PBE+D3(BJ) predicts that Ca3Ga2O5Cl2 [I4/mmm] (-1% uniaxial strain along [110]) has a unit cell dimension a of 3.813 angstrom, a unit cell dimension c of 23.26 angstrom, a theoretical density of 4.033 g cm⁻³, an average nearest-neighbor distance of 2.219 angstrom, a min. Ca–1NN distance of 2.398 angstrom and a maximum first-shell Ca–neighbour separation r_max of 2.895 angstrom. DFT (PBEsol) gives Hf3Zr3O2 [C2] (-2% biaxial strain in the (001) plane) a unit cell dimension a of 9.412 angstrom, a b-axis lattice constant of 5.436 angstrom, a unit cell dimension c of 5.203 angstrom, a theoretical density of 10.49 g cm⁻³, an average nearest-neighbor distance of 2.215 angstrom and a min. O–1NN distance of 2.200 angstrom. DFT (r2SCAN) predicts that GaAlBN3 [P3m1, #156] has a unit cell dimension a of 2.969 angstrom, a unit cell dimension c of 7.288 angstrom, a theoretical density of 4.465 g cm⁻³ and an average nearest-neighbor distance of 1.732 angstrom. DFT (PBEsol) gives PdCoOS [R3m] a unit cell dimension a of 3.017 angstrom, a unit cell dimension c of 19.07 angstrom, a theoretical density of 7.072 g cm⁻³, an average nearest-neighbor distance of 2.016 angstrom, a min. O–1NN distance of 1.980 angstrom and a maximum first-shell O–neighbour separation r_max of 2.002 angstrom. DFT (LDA) predicts that Ti2CN [R-3m, #166] has a unit cell dimension a of 2.980 angstrom, a unit cell dimension c of 14.63 angstrom, a theoretical density of 5.388 g cm⁻³, an average nearest-neighbor distance of 2.108 angstrom, a min. N–1NN distance of 2.112 angstrom and a maximum first-shell N–neighbour separation r_max of 2.112 angstrom. DFT (PBEsol) predicts that Mn6In2CN [P4/mmm, #123] (-1% (001) biaxial strain) has a unit cell dimension a of 3.801 angstrom, a unit cell dimension c of 7.727 angstrom, a theoretical density of 8.706 g cm⁻³, an average nearest-neighbor distance of 2.059 angstrom, a min. C–1NN distance of 1.901 angstrom and a maximum first-shell C–neighbour separation r_max of 1.957 angstrom. r2SCAN+D3(BJ) gives NbMo3S8 [Pmm2, #25] (-2.4% (010) biaxial strain) a unit cell dimension a of 3.137 angstrom, a b-axis lattice constant of 12.27 angstrom, a unit cell dimension c of 5.437 angstrom, a theoretical density of 5.056 g cm⁻³, an average nearest-neighbor distance of 2.395 angstrom and a min. S–1NN distance of 2.392 angstrom. DFT (PBEsol) predicts that Sr2Ga3Al5 [P2] (-3.6% uniaxial strain along [001]) has a unit cell dimension a of 6.196 angstrom, a b-axis lattice constant of 6.307 angstrom, a unit cell dimension c of 6.079 angstrom, a theoretical density of 4.103 g cm⁻³, an average nearest-neighbor distance of 2.715 angstrom and a min. Ga–1NN distance of 2.482 angstrom. DFT (PBE) gives ordered AlP0.5As0.5 [R3m, #160] ([0001] axis strained uniaxially by +1.5%) a unit cell dimension a of 3.960 angstrom, a unit cell dimension c of 19.75 angstrom, a theoretical density of 2.969 g cm⁻³, an average nearest-neighbor distance of 2.421 angstrom, a min. Al–1NN distance of 2.405 angstrom and a maximum first-shell Al–neighbour separation r_max of 2.499 angstrom. DFT (PBE) predicts that Hf3Ni20B6 [Fm-3m] has a unit cell dimension a of 10.65 angstrom. As measured, it has a = 10.649 Å (Cr23C6 type (tau)). DFT (PBEsol) predicts that Ba2Sn3 [Immm, #71] (+0.8% (010) biaxial strain) has a unit cell dimension a of 5.074 angstrom, a b-axis lattice constant of 6.493 angstrom, a unit cell dimension c of 10.59 angstrom, a theoretical density of 6.006 g cm⁻³, an average nearest-neighbor distance of 3.259 angstrom and a min. Ba–1NN distance of 3.596 angstrom. DFT (PBE) predicts that MgCdZn4O6 [P3m1, #156] has a unit cell dimension a of 3.335 angstrom, a unit cell dimension c of 16.28 angstrom, a theoretical density of 5.233 g cm⁻³ and an average nearest-neighbor distance of 2.013 angstrom. DFT (PBEsol) predicts that delta-AuSn [P63/mmc] (at 1 GPa) has a unit cell dimension a of 4.319 angstrom, a unit cell dimension c of 5.524 angstrom, a theoretical density of 11.75 g cm⁻³, an average nearest-neighbor distance of 2.806 angstrom, a min. Au–1NN distance of 2.762 angstrom and a maximum first-shell Au–neighbour separation r_max of 2.850 angstrom. Experimentally, AuSn (NiAs type, P63/mmc) at ambient pressure has a density of 11.6 g/cm³. Experimentally, AuSn (δ, P63/mmc) at ambient pressure has a = 4.323, c = 5.517 Å. DFT (PBEsol) gives Co4B3 [C2/c, #15] a unit cell dimension a of 6.239 angstrom, a b-axis lattice constant of 4.847 angstrom, a unit cell dimension c of 7.569 angstrom, a theoretical density of 7.920 g cm⁻³, an average nearest-neighbor distance of 1.946 angstrom and a conventional unit cell angle β of 100.7 °. r2SCAN+D3(BJ) predicts that CdSSe4 [Pmn21] (-0.8% uniaxial strain along [100]) has a unit cell dimension a of 7.573 angstrom, a b-axis lattice constant of 7.162 angstrom, a unit cell dimension c of 7.019 angstrom, a theoretical density of 4.016 g cm⁻³, an average nearest-neighbor distance of 2.348 angstrom and a min. Se–1NN distance of 2.135 angstrom. rVV10 gives Ge2InSbTe5 [P3m1, #156] a unit cell dimension a of 4.315 angstrom, a unit cell dimension c of 17.59 angstrom, a theoretical density of 5.972 g cm⁻³, an average nearest-neighbor distance of 2.967 angstrom, a min. Sb–1NN distance of 3.054 angstrom and a maximum first-shell Sb–neighbour separation r_max of 3.217 angstrom. In experiments on Ge2InSbTe5 (trigonal, P-3m1), the density is 6.4356 g/cm³ (X-ray density from lattice parameters).